First-principles data

Formula; Symmetry; System; Method; Transition level above valence band (+1/0) [eV]; Transition level below conduction band (+1/0) [eV]; Transition level above valence band (0/-1) [eV]; Transition level below conduction band (0/-1) [eV]; Transition level above valence band (-1/-2) [eV]; Transition level below conduction band (-1/-2) [eV]
Ca2GeSiN4; I-4; V on Ge's site; r2SCAN with HSE06 band edges; 2.84; 2.17; 3.40; 1.61; 4.52; 0.48